Relaxed structures from a DFT study of interstitial Be at the Lomer edge dislocation in Si (Fd-3m)

They can include metastable forms and reference structures, such as a clean host or a free molecule. Learned potentials proposed many of the starting structures, and made any amorphous part.

The host after the guest has left (Si560), relaxed in r2SCAN:
560
Lattice="19.118 -19.3038 -1.9265 19.1181 19.3038 1.9234 0 0 15.3992" pbc="T T T"
Si 19.195 -17.234 -0.011
Si 17.41 -15.801 0
Si 21.219 -15.847 -0.004
Si 19.662 -11.671 0.026
Si 23.487 -11.703 0.011
Si 12.151 -11.569 -0.015
Si 15.895 -11.641 0.007
Si 25.465 -10.357 0.006
Si 10.214 -10.302 -0.009
Si 14.048 -10.266 0.003
Si 17.79 -10.286 0.003
Si 21.582 -10.296 0.013
Si 8.263 -6.47 -0.001
Si 12.104 -6.456 -0.004
Si 15.82 -6.285 -0.002
Si 19.532 -6.169 -0.001
Si 23.404 -6.146 -0.002
Si 27.34 -6.055 0.01
Si 31.227 -6.11 0.03
Si 10.178 -5.228 -0.003
Si 6.476 -5.018 -0.004
Si 13.886 -5.005 -0.003
Si 17.576 -4.796 -0.002
Si 21.401 -4.789 -0.001
Si 25.296 -4.733 0.001
Si 29.291 -4.614 0.02
Si 8.989 -1.239 -0.002
Si 11.372 -1.236 -0.002
Si 5.391 -0.762 -0.004
Si 14.978 -0.755 -0.002
Si 1.517 -0.696 -0.009
Si 18.86 -0.7 -0.002
Si 22.744 -0.661 -0.002
Si 35.877 -0.686 -0.042
Si 31.978 -0.567 -0.032
Si 26.695 -0.545 -0.002
Si 33.276 -4.859 0.068
Si 18.842 -18.577 1.923
Si 17.595 -14.453 1.923
Si 21.398 -14.48 1.922
Si 19.549 -13.072 1.923
Si 23.402 -13.123 1.922
Si 15.837 -12.965 1.924
Si 10.204 -9.024 1.923
Si 14.041 -8.98 1.923
Si 29.301 -8.961 1.936
Si 17.782 -8.948 1.923
Si 21.573 -8.903 1.924
Si 25.457 -8.923 1.928
Si 8.268 -7.754 1.922
Si 12.115 -7.727 1.923
Si 15.888 -7.595 1.923
Si 19.632 -7.532 1.923
Si 23.491 -7.537 1.924
Si 27.381 -7.492 1.932
Si 10.184 -3.985 1.924
Si 6.573 -3.719 1.923
Si 13.798 -3.706 1.923
Si 17.391 -3.441 1.923
Si 21.225 -3.419 1.923
Si 33.456 -3.37 1.922
Si 25.178 -3.333 1.923
Si 29.323 -3.119 1.922
Si 8.494 -2.472 1.924
Si 11.872 -2.469 1.923
Si 4.974 -2.095 1.923
Si 15.4 -2.087 1.923
Si 19.205 -2.041 1.923
Si 23.072 -2.012 1.924
Si 35.56 -2.022 1.91
Si 27.078 -1.894 1.924
Si 31.586 -1.899 1.915
Si 7.931 1.895 1.923
Si 12.451 1.895 1.924
Si 3.93 2.028 1.923
Si 16.461 2.023 1.923
Si 20.327 2.056 1.923
Si 24.13 2.099 1.922
Si 34.545 2.118 1.911
Si 27.654 2.475 1.918
Si 31.037 2.474 1.922
Si 10.193 3.104 1.923
Si 6.038 3.345 1.923
Si 14.351 3.337 1.924
Si 18.307 3.435 1.924
Si 22.141 3.458 1.923
Si 25.73 3.719 1.921
Si 32.949 3.735 1.918
Si 29.345 3.987 1.919
Si 8.259 7.474 1.927
Si 12.135 7.467 1.926
Si 16.048 7.558 1.925
Si 19.895 7.557 1.922
Si 23.632 7.616 1.917
Si 27.403 7.733 1.914
Si 10.195 8.906 1.929
Si 14.062 8.913 1.927
Si 17.966 8.946 1.924
Si 21.737 8.982 1.919
Si 25.476 9.002 1.918
Si 23.657 13.01 1.914
Si 16.099 13.102 1.936
Si 19.939 13.137 1.905
Si 18.059 14.532 1.897
Si 21.896 14.51 1.909
Si 17.41 -15.801 3.846
Si 21.219 -15.847 3.849
Si 19.661 -11.671 3.82
Si 23.483 -11.707 3.834
Si 15.893 -11.641 3.84
Si 25.461 -10.363 3.841
Si 14.047 -10.265 3.845
Si 17.789 -10.285 3.844
Si 21.58 -10.297 3.833
Si 8.271 -6.474 3.847
Si 15.823 -6.286 3.849
Si 19.535 -6.168 3.848
Si 23.411 -6.143 3.849
Si 31.272 -6.059 3.847
Si 27.36 -6.036 3.848
Si 10.185 -5.229 3.85
Si 6.486 -5.023 3.848
Si 13.891 -5.006 3.849
Si 17.579 -4.796 3.848
Si 21.405 -4.788 3.848
Si 33.336 -4.759 3.847
Si 25.305 -4.727 3.849
Si 29.324 -4.578 3.848
Si 8.993 -1.24 3.849
Si 11.376 -1.237 3.849
Si 5.398 -0.763 3.849
Si 14.978 -0.756 3.848
Si 1.527 -0.7 3.849
Si 18.859 -0.7 3.849
Si 22.741 -0.66 3.848
Si 35.901 -0.668 3.846
Si 26.69 -0.542 3.848
Si 31.985 -0.549 3.847
Si 7.534 0.547 3.849
Si 12.841 0.547 3.849
Si 3.593 0.675 3.849
Si 16.791 0.672 3.848
Si 20.674 0.715 3.848
Si 24.554 0.768 3.848
Si 34.115 0.783 3.847
Si 28.151 1.246 3.847
Si 30.533 1.243 3.848
Si 10.194 4.562 3.849
Si 6.165 4.74 3.848
Si 14.227 4.732 3.849
Si 18.128 4.804 3.849
Si 21.95 4.814 3.848
Si 25.63 5.022 3.849
Si 33.039 5.035 3.847
Si 29.338 5.234 3.848
Si 8.23 6.023 3.848
Si 12.16 6.019 3.849
Si 16.122 6.157 3.849
Si 19.995 6.19 3.848
Si 23.7 6.311 3.85
Si 27.415 6.469 3.849
Si 31.252 6.479 3.848
Si 21.723 10.328 3.841
Si 25.461 10.29 3.844
Si 23.613 11.687 3.841
Si 19.87 11.755 3.837
Si 18.279 15.869 3.844
Si 22.101 15.852 3.845
Si 20.293 17.262 3.843
Si 19.195 -17.235 3.857
Si 12.149 -11.567 3.863
Si 10.212 -10.3 3.857
Si 12.108 -6.457 3.85
Si 14.06 10.345 3.854
Si 17.966 10.332 3.852
Si 16.044 11.706 3.857
Si 12.113 11.769 3.871
Si 21.44 -14.431 5.739
Si 17.658 -14.346 5.692
Si 19.6 -13.012 5.738
Si 18.847 -18.561 5.805
Si 23.43 -13.097 5.757
Si 15.84 -12.948 5.763
Si 10.199 -9.008 5.777
Si 14.051 -8.988 5.774
Si 17.788 -8.952 5.77
Si 29.299 -8.962 5.758
Si 21.564 -8.923 5.767
Si 25.452 -8.932 5.764
Si 8.262 -7.744 5.777
Si 12.123 -7.732 5.775
Si 15.893 -7.598 5.773
Si 19.634 -7.536 5.77
Si 23.482 -7.549 5.768
Si 27.376 -7.497 5.762
Si 10.183 -3.985 5.775
Si 6.573 -3.72 5.774
Si 13.798 -3.707 5.775
Si 17.391 -3.442 5.773
Si 21.225 -3.42 5.773
Si 33.456 -3.37 5.773
Si 25.178 -3.333 5.773
Si 29.323 -3.119 5.774
Si 8.493 -2.471 5.774
Si 11.872 -2.469 5.776
Si 4.975 -2.096 5.776
Si 15.4 -2.087 5.774
Si 19.205 -2.042 5.773
Si 23.072 -2.012 5.773
Si 35.56 -2.023 5.783
Si 27.078 -1.894 5.772
Si 31.586 -1.898 5.78
Si 7.931 1.894 5.774
Si 12.451 1.895 5.774
Si 3.93 2.028 5.775
Si 16.462 2.023 5.774
Si 20.327 2.056 5.774
Si 24.13 2.099 5.774
Si 34.545 2.118 5.782
Si 27.654 2.475 5.778
Si 31.037 2.473 5.774
Si 10.192 3.103 5.774
Si 6.038 3.345 5.774
Si 14.351 3.337 5.774
Si 18.307 3.434 5.774
Si 22.14 3.459 5.774
Si 25.73 3.719 5.776
Si 32.949 3.735 5.777
Si 29.345 3.987 5.777
Si 8.253 7.464 5.772
Si 12.135 7.463 5.774
Si 16.051 7.556 5.774
Si 19.9 7.555 5.775
Si 23.627 7.625 5.779
Si 27.4 7.738 5.782
Si 10.186 8.89 5.773
Si 14.065 8.909 5.774
Si 17.973 8.94 5.774
Si 21.732 8.994 5.776
Si 25.472 9.01 5.778
Si 23.675 12.997 5.772
Si 16.112 13.121 5.774
Si 19.97 13.11 5.773
Si 18.104 14.496 5.773
Si 21.92 14.493 5.773
Si 19.312 -17.09 7.635
Si 17.541 -15.643 7.6
Si 33.275 -4.86 7.626
Si 21.302 -15.77 7.666
Si 19.659 -11.684 7.689
Si 23.487 -11.706 7.691
Si 12.15 -11.554 7.699
Si 15.912 -11.647 7.695
Si 25.464 -10.359 7.693
Si 10.212 -10.293 7.7
Si 14.061 -10.272 7.699
Si 17.798 -10.284 7.695
Si 21.578 -10.304 7.694
Si 8.262 -6.466 7.702
Si 12.106 -6.457 7.7
Si 15.822 -6.288 7.699
Si 19.533 -6.173 7.697
Si 23.401 -6.152 7.694
Si 27.338 -6.058 7.684
Si 31.226 -6.111 7.665
Si 10.181 -5.228 7.701
Si 6.474 -5.015 7.704
Si 13.889 -5.006 7.7
Si 17.577 -4.798 7.698
Si 21.4 -4.791 7.697
Si 25.293 -4.737 7.692
Si 29.29 -4.616 7.674
Si 8.989 -1.239 7.699
Si 11.372 -1.236 7.7
Si 5.391 -0.762 7.703
Si 14.978 -0.756 7.698
Si 1.517 -0.697 7.708
Si 18.86 -0.7 7.699
Si 22.743 -0.661 7.698
Si 35.877 -0.687 7.735
Si 31.979 -0.567 7.727
Si 26.694 -0.545 7.697
Si 7.531 0.548 7.701
Si 12.84 0.546 7.699
Si 3.59 0.679 7.705
Si 16.792 0.671 7.698
Si 20.676 0.713 7.698
Si 24.559 0.764 7.698
Si 34.138 0.801 7.733
Si 28.164 1.239 7.702
Si 30.546 1.236 7.7
Si 10.198 4.562 7.699
Si 6.175 4.744 7.696
Si 14.231 4.733 7.699
Si 18.133 4.803 7.699
Si 21.957 4.813 7.701
Si 25.65 5.007 7.711
Si 33.076 4.993 7.731
Si 29.363 5.212 7.717
Si 8.236 6.024 7.699
Si 12.163 6.019 7.699
Si 16.126 6.156 7.699
Si 20 6.189 7.7
Si 23.714 6.302 7.704
Si 31.284 6.449 7.714
Si 27.436 6.454 7.708
Si 14.058 10.345 7.694
Si 17.965 10.333 7.696
Si 21.719 10.333 7.707
Si 25.456 10.299 7.703
Si 16.043 11.707 7.69
Si 23.609 11.693 7.706
Si 12.111 11.769 7.676
Si 19.866 11.758 7.711
Si 18.279 15.869 7.703
Si 22.101 15.851 7.701
Si 20.292 17.262 7.702
Si 33.326 -3.514 9.53
Si 18.827 -18.227 9.623
Si 17.652 -14.405 9.623
Si 21.438 -14.437 9.622
Si 23.429 -13.097 9.622
Si 15.865 -12.955 9.623
Si 19.585 -13.035 9.622
Si 10.201 -9.009 9.624
Si 14.053 -8.988 9.624
Si 17.79 -8.955 9.623
Si 29.302 -8.955 9.619
Si 21.565 -8.923 9.622
Si 25.453 -8.93 9.62
Si 8.264 -7.746 9.625
Si 12.125 -7.732 9.624
Si 15.895 -7.6 9.624
Si 19.635 -7.537 9.622
Si 23.483 -7.549 9.621
Si 27.377 -7.493 9.618
Si 10.17 -3.982 9.625
Si 6.547 -3.707 9.628
Si 13.79 -3.705 9.626
Si 17.387 -3.444 9.623
Si 21.219 -3.423 9.622
Si 25.163 -3.344 9.619
Si 29.261 -3.175 9.597
Si 8.477 -2.468 9.624
Si 11.861 -2.467 9.628
Si 4.937 -2.088 9.63
Si 15.395 -2.088 9.623
Si 35.287 -2.106 9.598
Si 19.202 -2.044 9.623
Si 23.066 -2.017 9.621
Si 31.471 -2.031 9.566
Si 27.059 -1.911 9.615
Si 7.937 1.896 9.626
Si 12.455 1.896 9.624
Si 3.95 2.04 9.623
Si 16.467 2.024 9.623
Si 20.34 2.056 9.624
Si 24.153 2.095 9.626
Si 34.81 2.204 9.582
Si 31.117 2.421 9.641
Si 10.198 3.104 9.625
Si 6.053 3.35 9.625
Si 14.356 3.338 9.624
Si 18.315 3.433 9.624
Si 22.157 3.456 9.625
Si 25.777 3.695 9.637
Si 29.417 3.949 9.642
Si 8.26 7.474 9.621
Si 12.135 7.467 9.622
Si 16.049 7.558 9.623
Si 19.895 7.558 9.624
Si 23.63 7.621 9.625
Si 27.403 7.741 9.626
Si 10.195 8.906 9.619
Si 14.062 8.914 9.621
Si 17.966 8.946 9.624
Si 21.735 8.985 9.625
Si 25.474 9.006 9.625
Si 23.656 13.013 9.633
Si 16.098 13.103 9.612
Si 19.937 13.139 9.643
Si 21.894 14.512 9.639
Si 27.716 2.444 9.653
Si 33.045 3.67 9.672
Si 18.058 14.534 9.651
Si 12.151 -11.554 11.548
Si 25.464 -10.358 11.549
Si 10.212 -10.293 11.549
Si 14.061 -10.272 11.548
Si 21.578 -10.304 11.55
Si 8.262 -6.468 11.549
Si 12.106 -6.457 11.548
Si 15.822 -6.289 11.549
Si 19.532 -6.173 11.548
Si 23.401 -6.153 11.548
Si 27.339 -6.054 11.547
Si 31.237 -6.091 11.547
Si 10.18 -5.229 11.549
Si 6.475 -5.018 11.549
Si 13.889 -5.007 11.549
Si 17.577 -4.798 11.548
Si 21.399 -4.792 11.548
Si 33.278 -4.804 11.547
Si 25.292 -4.737 11.547
Si 29.292 -4.607 11.547
Si 8.971 -1.233 11.548
Si 11.36 -1.228 11.549
Si 34.51 -0.982 11.547
Si 32.022 -0.881 11.547
Si 14.977 -0.755 11.548
Si 5.334 -0.742 11.55
Si 18.864 -0.7 11.548
Si 22.755 -0.663 11.547
Si 1.34 -0.611 11.55
Si 26.724 -0.555 11.546
Si 12.838 0.546 11.549
Si 7.505 0.553 11.549
Si 3.515 0.704 11.55
Si 16.794 0.671 11.548
Si 20.684 0.711 11.548
Si 24.579 0.758 11.547
Si 30.726 1.112 11.547
Si 35.503 1.09 11.547
Si 28.278 1.165 11.546
Si 10.2 4.566 11.548
Si 6.18 4.749 11.548
Si 14.231 4.734 11.548
Si 18.132 4.803 11.548
Si 21.957 4.812 11.548
Si 25.646 5.014 11.547
Si 33.071 5.037 11.547
Si 29.362 5.224 11.547
Si 8.241 6.032 11.548
Si 12.164 6.023 11.548
Si 16.125 6.158 11.548
Si 19.999 6.189 11.548
Si 23.711 6.303 11.548
Si 27.432 6.457 11.547
Si 31.272 6.473 11.547
Si 14.052 10.345 11.546
Si 17.956 10.337 11.549
Si 21.721 10.325 11.549
Si 25.459 10.296 11.549
Si 16.028 11.711 11.546
Si 23.61 11.686 11.55
Si 12.114 11.78 11.541
Si 19.313 -17.089 11.611
Si 21.303 -15.769 11.579
Si 17.542 -15.643 11.645
Si 19.66 -11.684 11.555
Si 23.487 -11.705 11.552
Si 15.912 -11.647 11.551
Si 17.799 -10.284 11.551
Si 19.868 11.745 11.551
Si 18.158 15.926 11.599
Si 22.039 15.883 11.567
Si 20.205 17.294 11.569
Si 18.847 -18.561 13.441
Si 27.716 2.443 13.44
Si 33.045 3.669 13.422
Si 21.441 -14.43 13.506
Si 23.432 -13.094 13.488
Si 19.601 -13.011 13.507
Si 15.84 -12.948 13.484
Si 10.199 -9.009 13.472
Si 14.052 -8.988 13.473
Si 17.788 -8.953 13.477
Si 29.302 -8.954 13.476
Si 21.564 -8.922 13.477
Si 25.453 -8.929 13.476
Si 8.263 -7.746 13.473
Si 12.123 -7.733 13.472
Si 15.893 -7.599 13.474
Si 19.634 -7.536 13.475
Si 23.482 -7.549 13.475
Si 27.377 -7.493 13.477
Si 10.168 -3.981 13.472
Si 6.548 -3.71 13.471
Si 13.79 -3.704 13.471
Si 17.386 -3.442 13.472
Si 21.22 -3.422 13.472
Si 25.164 -3.341 13.473
Si 29.261 -3.173 13.497
Si 8.476 -2.468 13.473
Si 11.86 -2.468 13.47
Si 4.938 -2.089 13.47
Si 15.395 -2.088 13.472
Si 35.288 -2.107 13.495
Si 19.202 -2.043 13.473
Si 23.066 -2.016 13.473
Si 31.471 -2.03 13.528
Si 27.06 -1.909 13.478
Si 7.938 1.897 13.472
Si 12.455 1.897 13.473
Si 3.951 2.041 13.475
Si 16.467 2.024 13.473
Si 20.339 2.056 13.472
Si 24.153 2.095 13.469
Si 34.811 2.204 13.511
Si 31.117 2.42 13.453
Si 10.198 3.105 13.472
Si 14.356 3.339 13.473
Si 6.055 3.352 13.473
Si 18.314 3.434 13.473
Si 22.157 3.456 13.472
Si 25.777 3.693 13.457
Si 29.417 3.948 13.451
Si 8.26 7.476 13.474
Si 12.135 7.468 13.474
Si 16.047 7.559 13.473
Si 19.894 7.557 13.473
Si 23.629 7.62 13.471
Si 27.403 7.74 13.469
Si 10.194 8.908 13.474
Si 14.061 8.915 13.474
Si 17.964 8.946 13.473
Si 21.734 8.984 13.472
Si 25.473 9.005 13.471
Si 23.661 13.006 13.473
Si 16.078 13.109 13.474
Si 19.947 13.119 13.473
Si 18.062 14.49 13.473
Si 21.897 14.497 13.473
Si 17.659 -14.346 13.554
Si 33.327 -3.514 13.564
Si 18.159 15.925 15.348
Si 7.531 0.548 15.396
Si 12.84 0.547 15.398
Si 3.59 0.679 15.393
Si 16.792 0.672 15.398
Si 20.677 0.713 15.398
Si 24.56 0.764 15.398
Si 34.138 0.801 15.36
Si 28.164 1.239 15.393
Si 30.546 1.236 15.395
Si 10.199 4.565 15.399
Si 6.177 4.748 15.401
Si 14.23 4.734 15.399
Si 18.132 4.803 15.397
Si 21.956 4.812 15.396
Si 25.651 5.005 15.382
Si 33.077 4.993 15.363
Si 29.364 5.21 15.376
Si 8.239 6.03 15.4
Si 12.163 6.023 15.399
Si 16.124 6.158 15.398
Si 19.998 6.189 15.397
Si 23.716 6.298 15.39
Si 31.284 6.448 15.379
Si 27.437 6.451 15.386
Si 14.052 10.345 15.402
Si 17.956 10.337 15.398
Si 21.721 10.325 15.396
Si 25.458 10.294 15.395
Si 16.028 11.711 15.402
Si 19.868 11.745 15.395
Si 23.61 11.685 15.395
Si 12.114 11.78 15.406
Si 22.04 15.882 15.379
Si 20.206 17.293 15.377
